| crystal | symmetry | theory | hole effective mass m_h* harmonically averaged over directions [m_0] |
|---|---|---|---|
| ordered Mg₀.₅Zn₀.₅Se | R3m | GLLB-SC | 0.394 |